With r²SCAN+rVV10, we obtain for CoFeTe4 (space group P2/m) a mean spacing of the layers of 5.648 Å.
With r²SCAN+D3(BJ), we obtain for TaTe3 (space group P2_1/m) a mean spacing of the layers of 8.882 Å.
With HSE06+D3, we obtain for In2BiSb3Te9 (space group Cm) a mean spacing of the layers of 10.24 Å.
With HSE06+D3, we obtain for TeSe2 (space group C2) a mean spacing of the layers of 4.008 Å.
With r²SCAN+D3(BJ), we obtain for Ti2Hf3Se8Te2 (space group Cm) a mean spacing of the layers of 6.372 Å.
With HSE06+D3, we obtain for GaIn5Se3S3 (space group Cm) a mean spacing of the layers of 8.424 Å.
Calculations on Ga4TeSeS2 (space group Pm) with HSE06+D3 yield a mean spacing of the layers of 8.290 Å.
Calculations on aluminum thiophosphate (space group C2/m) with HSE06+D3 yield a mean spacing of the layers of 6.329 Å.
With r²SCAN+D3(BJ), we obtain for AuNbS3 (space group P21/m) a mean spacing of the layers of 8.601 Å.
Calculations on Zr3Se4Te2 (space group C2/m) with r²SCAN+D3(BJ) yield a mean spacing of the layers of 6.453 Å.
Calculations on Mo3TaSe8 (space group Pm) with r²SCAN+rVV10 yield a mean spacing of the layers of 6.420 Å.
Calculations on Hf3VSe6Te2 (space group Pm) with r²SCAN+D3(BJ) yield a mean spacing of the layers of 6.359 Å.